First-principles data

Within r2SCAN+rVV10, hydrogen at an interstitial site in rhombohedral intermetallic La2Pd7Au3 (R3m, #160) is found to have a binding energy of an extra hydrogen atom to the host lattice of 0.29 eV, an effective volume of one added hydrogen atom of 5.1 Å^3 and a net cell magnetic moment change ΔM for one added H atom of 0.00 Bohr magnetons.

Interstitial H in Hf9Re4Si (P63/mmc) was studied in r2SCAN, where its binding energy of an extra hydrogen atom to the host lattice equals 0.48 eV, its effective volume of one added hydrogen atom equals 2.3 Å^3 and its net cell magnetic moment change ΔM for one added H atom equals 0.00 Bohr magnetons.